Simulation summary

w-AlN, nearest-neighbor Ca_Al–B_Al pair, charge 0, spin 1/2, about Cs symmetry, nucleus: Al with 4 N at 1.87 to 1.92 Å, 1.92 Å from the atom with the most spin
functional: HSE06
quadrupole coupling eQVzz/h of ²⁷Al: 5.26 MHz
field-gradient asymmetry η: 0.08
net spin on the atom (in its Voronoi cell): 0.002 electrons
net s spin on the atom (in its PAW sphere): -0.003 electrons
net p spin on the atom (in its PAW sphere): -0.005 electrons
net d spin on the atom (in its PAW sphere): 0.004 electrons